{"compound": "amorphous indium gallium zinc oxide with an atomic ratio of In:Ga:Zn = 3:1:2", "system": "Zn atom (bonded to 4 O at 1.89 to 2.02 Å), quenched structure 2, no defects", "method": "r2SCAN", "remark": "such values missed their lab check; a learned potential made the glass", "⁶⁷Zn NMR quadrupolar coupling parameter C_Q [MHz]": 17.6, "quadrupolar asymmetry parameter ηQ": 0.25}
{"compound": "InGaZnO4 (amorphous, quench rate = 270 K/ps)", "system": "Zn atom (bonded to 4 O; to 3 O without the defect; 3.04 Å from the defect) at an O vacancy holding one H (charge -1; as H on metal; the missing O was bonded to 1 In, 1 Ga and 1 Zn; nearest metals Zn at 1.6 Å, In at 2.0 Å, Ga at 2.5 Å, Zn at 3.1 Å and Zn at 3.5 Å)", "method": "r2SCAN", "remark": "such values missed their lab check; a learned potential made the glass; it may ionize in a larger cell; metals trap two of the electrons, and in HSE06 such forms are almost never as stable as charge +1; includes a lasting rearrangement of the glass", "⁶⁷Zn NMR quadrupolar coupling parameter C_Q [MHz]": 15.3, "quadrupolar asymmetry parameter ηQ": 0.82}
{"compound": "amorphous indium gallium zinc oxide with an atomic ratio of In:Ga:Zn = 1:2:1", "system": "Zn atom (bonded to 4 O; 3.37 Å from the defect) at an O vacancy holding one H (charge +1; as H on metal; the missing O was bonded to 3 Ga; nearest metals Ga at 1.7 Å, Ga at 2.7 Å, Zn at 3.2 Å, Ga at 3.3 Å and Zn at 3.5 Å)", "method": "LAK on r2SCAN geometries", "remark": "such values missed their lab check; a learned potential made the glass", "⁶⁷Zn NMR quadrupolar coupling parameter C_Q [MHz]": -26.7}
{"compound": "amorphous gallium zinc oxide with an atomic Ga:Zn ratio of 1:1", "system": "Zn atom (bonded to 4 O; 3.67 Å from the defect) at an O vacancy (charge 0; the missing O was bonded to 3 Ga; nearest metals Ga at 1.5 Å, Ga at 1.7 Å, Ga at 2.7 Å, Zn at 3.1 Å and Zn at 3.2 Å)", "method": "LAK on r2SCAN geometries", "remark": "such values missed their lab check; a learned potential made the glass", "⁶⁷Zn NMR quadrupolar coupling parameter C_Q [MHz]": 16.9}
{"compound": "amorphous In-Ga-Zn oxide (In:Ga:Zn = 5:1:3)", "system": "Zn atom (bonded to 4 O at 1.90 to 1.99 Å), defect-free, quenched sample 1", "method": "LAK on r2SCAN geometries", "remark": "such values missed their lab check; a learned potential made the glass", "⁶⁷Zn NMR quadrupolar coupling parameter C_Q [MHz]": -15.7}
{"compound": "amorphous indium gallium zinc oxide with an atomic ratio of In:Ga:Zn = 1:1:2", "system": "Zn atom (bonded to 4 O; 3.90 Å from the defect) at interstitial H (charge -1; as a hydroxyl; nearest metals Zn at 2.5 Å, Zn at 2.6 Å, Ga at 2.9 Å, In at 3.4 Å and Ga at 3.5 Å)", "method": "r2SCAN", "remark": "such values missed their lab check; a learned potential made the glass; metals trap two of the electrons, and in HSE06 such forms are almost never as stable as charge +1", "⁶⁷Zn NMR quadrupolar coupling parameter C_Q [MHz]": 23.3, "quadrupolar asymmetry parameter ηQ": 0.62}
{"compound": "amorphous In-Zn oxide (In:Zn = 1:1)", "system": "Zn atom (bonded to 5 O; 2.77 Å from the defect) at interstitial H (charge -1; as a hydroxyl; nearest metals In at 2.3 Å, In at 2.7 Å, Zn at 2.8 Å, In at 2.8 Å and Zn at 3.0 Å)", "method": "LAK on r2SCAN geometries", "remark": "such values missed their lab check; a learned potential made the glass; it may ionize in a larger cell; metals trap two of the electrons, and in HSE06 such forms are almost never as stable as charge +1; includes a lasting rearrangement of the glass", "⁶⁷Zn NMR quadrupolar coupling parameter C_Q [MHz]": -11.0}
{"compound": "amorphous indium gallium zinc oxide with an atomic ratio of In:Ga:Zn = 4:2:3", "system": "Zn atom (bonded to 5 O; 3.26 Å from the defect) at interstitial H (charge +1; as a hydroxyl; nearest metals Ga at 2.5 Å, In at 2.5 Å, In at 2.6 Å, Ga at 2.7 Å and In at 2.8 Å)", "method": "LAK on r2SCAN geometries", "remark": "such values missed their lab check; a learned potential made the glass; the sign means little, as η is near 1", "⁶⁷Zn NMR quadrupolar coupling parameter C_Q [MHz]": 12.8}
{"compound": "amorphous In-Zn oxide (In:Zn = 1:5)", "system": "Zn atom (bonded to 4 O at 1.93 to 2.01 Å) (the higher in coupling of 2 such), defect-free, quenched sample 1", "method": "r2SCAN with semicore states", "remark": "such values missed their lab check; a learned potential made the glass", "⁶⁷Zn NMR quadrupolar coupling parameter C_Q [MHz]": 26.2}
{"compound": "amorphous indium gallium zinc oxide with an atomic ratio of In:Ga:Zn = 3:1:1", "system": "Zn atom (bonded to 4 O; 3.85 Å from the defect) at interstitial H (charge -1; as H on metal; nearest metals In at 1.9 Å, In at 1.9 Å, Ga at 2.7 Å, Zn at 3.0 Å and Zn at 3.0 Å)", "method": "r2SCAN", "remark": "such values missed their lab check; a learned potential made the glass; usually not the lowest form at this charge; includes a lasting rearrangement of the glass; the sign means little, as η is near 1", "⁶⁷Zn NMR quadrupolar coupling parameter C_Q [MHz]": 25.8, "quadrupolar asymmetry parameter ηQ": 0.95}
{"compound": "amorphous In-Ga-Zn oxide (In:Ga:Zn = 1:1:4)", "system": "Zn atom (bonded to 4 O at 1.95 to 2.02 Å), defect-free, quenched sample 4", "method": "r2SCAN with semicore states", "remark": "such values missed their lab check; a learned potential made the glass", "⁶⁷Zn NMR quadrupolar coupling parameter C_Q [MHz]": -20.0}
{"compound": "amorphous In-Ga-Zn oxide (In:Ga:Zn = 3:2:1)", "system": "Zn atom (bonded to 4 O and 1 H; to 5 O without the defect; 1.92 Å from the defect) at an O vacancy holding two H (charge +2; as one H on metal and a hydroxyl; the missing O was bonded to 2 In and 1 Zn; nearest metals In at 1.9 Å, Zn at 2.3 Å, In at 2.6 Å, Ga at 2.9 Å and Ga at 3.3 Å)", "method": "LAK on r2SCAN geometries", "remark": "such values missed their lab check; a learned potential made the glass", "⁶⁷Zn NMR quadrupolar coupling parameter C_Q [MHz]": 23.3}
{"compound": "amorphous indium zinc oxide with an atomic In:Zn ratio of 2:1", "system": "Zn atom (bonded to 3 O; to 4 O without the defect; 2.56 Å from the defect) at an O vacancy (charge 0; the missing O was bonded to 2 In and 2 Zn; nearest metals In at 1.7 Å, Zn at 2.2 Å, In at 2.4 Å, Zn at 2.6 Å and Zn at 3.3 Å)", "method": "HSE06 on r2SCAN geometries", "remark": "such values missed their lab check; a learned potential made the glass", "⁶⁷Zn NMR quadrupolar coupling parameter C_Q [MHz]": 54.4}
{"compound": "amorphous indium gallium zinc oxide with an atomic ratio of In:Ga:Zn = 2:1:1", "system": "Zn atom (bonded to 4 O at 1.94 to 2.01 Å), quenched structure 2, no defects", "method": "r2SCAN", "remark": "such values missed their lab check; a learned potential made the glass", "⁶⁷Zn NMR quadrupolar coupling parameter C_Q [MHz]": 20.2, "quadrupolar asymmetry parameter ηQ": 0.54}
{"compound": "amorphous indium gallium zinc oxide with an atomic ratio of In:Ga:Zn = 2:2:1", "system": "Zn atom (bonded to 4 O; 2.50 Å from the defect) at interstitial H (charge -1; as a hydroxyl; nearest metals Zn at 2.5 Å, In at 2.7 Å, Zn at 2.7 Å, In at 3.0 Å and Ga at 3.1 Å)", "method": "HSE06 on r2SCAN geometries", "remark": "such values missed their lab check; a learned potential made the glass; metals trap two of the electrons, and in HSE06 such forms are almost never as stable as charge +1", "⁶⁷Zn NMR quadrupolar coupling parameter C_Q [MHz]": -13.6}
{"compound": "amorphous indium gallium zinc oxide with an atomic ratio of In:Ga:Zn = 5:1:6", "system": "Zn atom (bonded to 4 O; 3.56 Å from the defect) at an O vacancy holding two H (charge 0; as two H on metals; the missing O was bonded to 2 In and 1 Ga; nearest metals Ga at 1.8 Å, In at 2.1 Å, Zn at 3.0 Å, In at 3.2 Å and Zn at 3.4 Å)", "method": "r2SCAN", "remark": "such values missed their lab check; a learned potential made the glass; includes a lasting rearrangement of the glass", "⁶⁷Zn NMR quadrupolar coupling parameter C_Q [MHz]": 17.5, "quadrupolar asymmetry parameter ηQ": 0.08}